DFT results

orthorhombic Cs2SnTe4 in Pnma, #62 | r2SCAN+rVV10 shifted to the HSE06 gap | refractive index at 589 nm (along a) 4.35 | refractive index at 589 nm (along b) 3.25 | refractive index at 589 nm (along c) 3.66
monoclinic NaGdIn2Br6 in C2, #5 | r2SCAN+rVV10 shifted to the HSE06 gap | refractive index at 589 nm (at 32° from c) 1.94 | refractive index at 589 nm (at 49° from a) 1.98 | refractive index at 589 nm (along b) 2.00
trigonal TlY(SeO4)2 in P-3m1, #164 | r2SCAN shifted to the HSE06 gap | refractive index at 589 nm (across c) 1.71 | refractive index at 589 nm (along c) 1.74
rhombohedral C8H18F6O6P2S2 in R-3m, #166 | r2SCAN+rVV10 shifted to the HSE06 gap | refractive index at 589 nm (across c) 1.59 | refractive index at 589 nm (along c) 1.57